DFT results

Compound; Symmetry; Case; Functional; Remark; Result
GeSb2Te4 (GST-124); R-3m; I-for-Te substitution (next to 3 Ge and 3 Te), +1.5% biaxial strain in the (0001) plane (indexed on the ordered cell), 25% I doping; r2SCAN; doubtful; DOS within ~0.4 eV of E_F 0.523 states/eV per atom
Ag2CuAlSe4; I-4; neutral Ag-site vacancy (site 1 of 2), supercell of 32 atoms; SOGGA; -; DOS within ~0.4 eV of E_F 0.688 states/eV per atom
Ti2CrPt9; P4/mmm; W-for-Cr substitution, 1 out of 4; r2SCAN; -; "DOS within ~0.4 eV of E_F 0.584 states/eV per atom; spin polarization around the Fermi energy 35.00 %; largest on-site spin moment 3.680 μB"
La4BiTe7; P-4m2; -; v2-sregTM; doubtful; DOS within ~0.4 eV of E_F 0.201 states/eV per atom
Pt6Pd2B; Fm-3m; -; vdW-DF2; -; DOS within ~0.4 eV of E_F 1.254 states/eV per atom
SrMg5; P6/mmm; Pb-for-Mg substitution (6-fold site), with 1.67% lead; PBEsol; -; DOS within ~0.4 eV of E_F 0.575 states/eV per atom
Mg3Ir2RhSn3; P-62m; neutral Sn-site vacancy, supercell of 27 atoms; PBEsol; -; DOS within ~0.4 eV of E_F 0.481 states/eV per atom
YRh4Ge2; P42/mnm; Ru substituting for Rh, 1 in 16; r2SCAN; -; DOS within ~0.4 eV of E_F 0.631 states/eV per atom
MoNiCu; P-6m2; -; HSE06; -; DOS within ~0.4 eV of E_F 0.309 states/eV per atom
Cu2ZnGeS2Te2; Fmm2; In-for-Ge substitution, 1 out of 4; SG4; -; DOS within ~0.4 eV of E_F 0.195 states/eV per atom
ZrNb2Al; P4/mmm; Sn-for-Al substitution, 1 out of 8; PBEsol; -; DOS within ~0.4 eV of E_F 0.928 states/eV per atom
Pd2Sn; Pnma; Al-for-Sn substitution, 1 out of 8; PBEsol; -; DOS within ~0.4 eV of E_F 0.335 states/eV per atom
Ta5WC6; C2/m; neutral Ta-site vacancy (site 3 of 3), supercell of 36 atoms; r2SCAN+SOC; -; DOS within ~0.4 eV of E_F 0.253 states/eV per atom
NbMoSSe3; Pmm2; neutral Mo-on-Nb antisite (next to 6 Se), 24-atom cell; rVV10; -; DOS within ~0.4 eV of E_F 0.498 states/eV per atom
B2 RhIn; -; Bi-for-Rh substitution, 1 out of 16; r2SCAN; -; DOS within ~0.4 eV of E_F 0.495 states/eV per atom
K3ZnF6; P-1; O-for-F substitution (site 1 of 3), 1 out of 18; r2SCAN; -; DOS within ~0.4 eV of E_F 0.495 states/eV per atom
Ta2Nb9; C2/m; -; LDA; -; DOS within ~0.4 eV of E_F 1.355 states/eV per atom
LaIrPd; Imma; -; r2SCAN+SOC; -; DOS within ~0.4 eV of E_F 0.640 states/eV per atom
ordered ScSe0.2S0.8; R-3m; -; HSEsol; -; DOS within ~0.4 eV of E_F 0.449 states/eV per atom
Ti3Ta2Ge3; P63/mcm; neutral Ta-site vacancy, supercell of 32 atoms; PBEsol; -; DOS within ~0.4 eV of E_F 0.717 states/eV per atom
Mg3Y3CuSi2; P-62m; Lu substituting for Y, 1 in 9; HSE06; -; DOS within ~0.4 eV of E_F 0.258 states/eV per atom
Nb5Si3 (pentaniobium trisilicide); Fmmm; Zn-for-Nb substitution (site 3 of 3), 1 out of 20; optB86b-vdW; -; DOS within ~0.4 eV of E_F 0.409 states/eV per atom
AuSn3; C2; neutral Sn vacancy (14-fold site), 32-atom cell; r2SCAN; -; DOS within ~0.4 eV of E_F 0.403 states/eV per atom
SrAl12; C2/m; Zn-for-Al substitution (site 3 of 3), 1 out of 24; r2SCAN; -; DOS within ~0.4 eV of E_F 0.387 states/eV per atom